compound & space group & functional & remark & result \\
\hline
film of hexagonal MgB2(10-11) on hexagonal MgTe(10-10) & - & r²SCAN+rVV10 & this method failed a lab check: work of separation & interfacial work of separation 0.887 J/m^2 \\
rhombohedral Sb(0001) contact to hexagonal Si3N4(10-10) & - & r²SCAN+rVV10 with HSE06 band edges & this method failed a lab check: a barrier's change between two metals on one substrate & n-type barrier height 3.65 eV; p-type barrier height 2.14 eV \\
NiCo & Pbcm, no. 57 & DFT (r2SCAN) & - & bulk elastic modulus 224 GPa \\
orthorhombic InVO4(010)/trigonal AgScSe2(10-10) heterojunction & - & r²SCAN+rVV10 with HSE06 band edges & - & valence band offset ΔEv (positive if lower in the substrate) -2.78 eV; conduction band offset ΔEc (positive if lower in the substrate) 0.518 eV \\
C49-TiSi2 on SiGe(001) & - & DFT (r2SCAN) & - & interfacial energy γ 1.55 J/m^2 \\
TiAl on AlSb(001) & - & DFT (r2SCAN) & - & interfacial energy γ 0.981 J/m^2 \\
Si0.25Ge0.75/Si0.9375Ge0.0625 heterostructure on Si0.75Ge0.25(001) & - & HSE06 + spin-orbit coupling & - & conduction band offset ΔEc (positive if lower in the first layer) -0.381 eV; valence band offset ΔEv (positive if lower in the second layer) 0.631 eV; calculated bandgap of the first layer 0.728 eV; calculated bandgap of the second layer 0.978 eV \\
film of orthorhombic SrSn(010) on trigonal SiO2(01-11) & - & r²SCAN+rVV10 & - & shortest interatomic distance across the interface 2.37 Å; interface dipole -2.91 eV \\
Pnnm FeSe2(010) on Cmc21 Zn2PN3(100) & - & r²SCAN+rVV10 & - & interfacial work of separation 0.541 J/m^2; shortest interatomic distance across the interface 2.61 Å; interface dipole -0.0715 eV \\
film of hexagonal Ru(10-11) on monoclinic ScAl3N4(010) [wurtzite (11-20)] & - & r²SCAN+rVV10 & - & shortest interatomic distance across the interface 2.11 Å; interface dipole 1.53 eV \\
film of orthorhombic RuB2(110) on tetragonal SnO2(110), lattice match 2 & - & r²SCAN+rVV10 & this method failed a lab check: work of separation & interfacial work of separation 2.17 J/m^2 \\
film of orthorhombic GeS(001) on monoclinic InTaO4(010) & - & r²SCAN+rVV10 & - & interfacial work of separation 0.493 J/m^2; shortest interatomic distance across the interface 1.98 Å; interface dipole 0.0693 eV \\
Fm-3m LiH(100) on R-3m LiCoO2(10-14) & - & r²SCAN+rVV10 with HSE06 band edges & - & valence band offset ΔEv (positive if lower in the substrate) -0.0608 eV; conduction band offset ΔEc (positive if lower in the substrate) -0.351 eV \\
P4/nmm NdOCl(001) on I4mm Pb2ZrTiO6(110) [perovskite (100)] & - & r²SCAN+rVV10 & - & interfacial work of separation 0.622 J/m^2; shortest interatomic distance across the interface 2.73 Å; interface dipole -0.529 eV \\
monolayer Sb2Te3 on HfTe2 & - & r²SCAN+rVV10 & - & energy per unit area to separate the interface into unrelaxed slabs 0.248 J/m^2; interlayer distance 3.59 Å; work function Φ of the contact 4.86 eV; E_vac(with sheet) − E_vac(without sheet) -0.0565 eV \\
film of trirutile MgSb2O6(100) on trirutile ZnSb2O6(100) & - & r²SCAN+rVV10 & - & interfacial work of separation 3.27 J/m^2; shortest interatomic distance across the interface 1.99 Å; interface dipole 0.0914 eV \\
I41/a SrMoO4(001) on Fd-3m Si(100) & - & r²SCAN+rVV10 with HSE06 band edges & - & valence band offset ΔEv (positive if lower in the substrate) -3.63 eV; conduction band offset ΔEc (positive if lower in the substrate) 0.439 eV \\
film of body-centered tetragonal In(001) on rock-salt MgO(100) & - & r²SCAN+rVV10 & - & shortest interatomic distance across the interface 2.89 Å; interface dipole 0.719 eV \\
Fm-3m CeO2(111) on R-3m YOF(0001) & - & r²SCAN+rVV10 & - & interfacial work of separation 1.45 J/m^2; shortest interatomic distance across the interface 2.40 Å; interface dipole -0.631 eV \\
orthorhombic AuSn4(110) contact to cubic NaBr(100), lattice match 2 & - & r²SCAN+rVV10 with HSE06 band edges & this method failed a lab check: a barrier's change between two metals on one substrate & n-type barrier height 2.38 eV; p-type barrier height 2.96 eV \\
ZnSe/AlP heterostructure on GaAs0.34P0.66(110) & - & HSE06 + spin-orbit coupling & this method failed a lab check: barrier for electrons & conduction band offset ΔEc (positive if lower in the first layer) -0.279 eV \\
orthorhombic Ca2Ge(100)/orthorhombic SrCaSi(100) heterojunction & - & r²SCAN+rVV10 with HSE06 band edges & - & valence band offset ΔEv (positive if lower in the substrate) 0.319 eV; conduction band offset ΔEc (positive if lower in the substrate) 0.172 eV \\
Si0.375Ge0.625/Si0.125Ge0.875 heterostructure on Si0.25Ge0.75(001) & - & HSE06 + spin-orbit coupling & - & conduction band offset ΔEc (positive if lower in the first layer) 0.196 eV; valence band offset ΔEv (positive if lower in the second layer) -0.209 eV; calculated bandgap of the first layer 0.869 eV; calculated bandgap of the second layer 0.856 eV \\
film of fcc Ag(100) on cubic ZrN(100) & - & r²SCAN+rVV10 & - & interfacial work of separation 1.60 J/m^2; shortest interatomic distance across the interface 2.59 Å; work function difference (film minus the substrate) 2.16 eV \\
Pt3Ti/amorphous HfO2 stack & - & DFT (r2SCAN) & a learned potential made the glass & vacuum work function of the electrode cleaved from the insulator 4.45 eV; work per unit area to separate the interface without relaxation 2.20 J/m^2 \\
R-3c NdAlO3(11-20) on Pbcn Rh2O3(001), fit 4 & - & r²SCAN+rVV10 with HSE06 band edges & 4f levels left out & valence band offset ΔEv (positive if lower in the substrate) -1.36 eV; conduction band offset ΔEc (positive if lower in the substrate) 1.75 eV \\
film of rutile RuO2(100) on rock-salt InTe(110), lattice match 2 & - & r²SCAN+rVV10 & - & interfacial work of separation 1.48 J/m^2; shortest interatomic distance across the interface 2.27 Å; work function difference (film minus the substrate) 1.38 eV \\
rhombohedral RbLuS2(10-14)/tetragonal BaTiO3(110) heterojunction, lattice match 3 & - & r²SCAN+rVV10 with HSE06 band edges & - & valence band offset ΔEv (positive if lower in the substrate) 2.34 eV; conduction band offset ΔEc (positive if lower in the substrate) 2.29 eV \\
Ga3BAs4 & I-42m, no. 121 & DFT (r2SCAN) & - & cell volume per atom 20.1 Å³ per atom \\
Ru(0001)/N-ended δ-MoN-type MoN(11−20) interface & - & r²SCAN+rVV10 & - & interfacial work of separation 3.29 J/m^2; work of adhesion (capped at twice the metal surface energy) 3.29 J/m^2; equilibrium contact angle 89.1 deg; interfacial distance 0.862 Å \\
film of hexagonal TaS2(0001) on rock-salt InTe(100), lattice match 3 & - & r²SCAN+rVV10 & - & interfacial work of separation 0.556 J/m^2; shortest interatomic distance across the interface 2.83 Å; work function difference (film minus the substrate) 1.65 eV \\
Sr5Ge3/SiGe(100) metal-semiconductor junction & - & DFT (r2SCAN) & - & interfacial energy γ -0.116 J/m^2 \\